| Crystal | Space group | Case | Theory | Remark | Isotropic hyperfine coupling constant of ¹⁷⁷Hf [MHz] | Dipolar ¹⁷⁷Hf hyperfine coupling constant T (A∥ = a_iso + 2T) [MHz] |
|---|---|---|---|---|---|---|
| monoclinic HfO2 | P21/c | interstitial F next to interstitial H, charge -1, spin 1/2, about C1 symmetry, nucleus: Hf with 7 O at 2.07 to 2.25 Å, 3.19 Å from the atom with the most spin | r²SCAN on HSE06 geometries | hardly checked against measurements for such a metal; this charge is never the stable one; the orbital term is left out, and may be large; the isotropic part lacks core polarization | -25.7 | 4.86 |